Q: What does r²SCAN+rVV10 give for a single phosphorus atom on the (100) face of platinum?
A: The d_min(adatom–Pt) at the lowest-energy adsorption site is 2.30 Å, the height h at the preferred adsorption site, above the top atom of the clean surface is 1.23 Å, the q_Bader at the most stable adsorption site is 0.42 e and the magnitude of the Hirshfeld atomic spin population N↑ − N↓ of the adatom at the minimum-energy site is 0.00 Bohr magnetons.